crystal, case, theory, remark, result
wurtzite AlN, "O dopant on a N site complexed with an interstitial H atom, charge 0, Cs symmetry, atom: the defect's H, with 3 Al as neighbours", r2SCAN, -, "on-site force constant (stiffest axis, with all other atoms held) 13.8 eV/Å²; on-site force constant (middle axis, with all other atoms held) 8.35 eV/Å²; on-site force constant (softest axis, with all other atoms held) 5.89 eV/Å²; harmonic zero-point energy with H less that with D 84 meV"
reaction FeF⁺(g) → Fe(g) + F⁺(g), -, ωB97M-V//ωB97X-D3(BJ), not checked against measurements, dissociation energy at 0 K 13.85 eV
a single Si adatom on Cu(100), -, r2SCAN+rVV10, -, distance to the nearest Cu atom (at the easiest hop's saddle) 2.20 Å; height above the clean surface's outermost atom (at the easiest hop's saddle) 1.68 Å; Bader charge (at the easiest hop's saddle) 0.35 e; magnitude of its Hirshfeld spin moment (at the easiest hop's saddle) 0.00 μB
wurtzite GaN, stress-free, LDA, -, lattice constant a 3.153 Å; lattice constant c 5.141 Å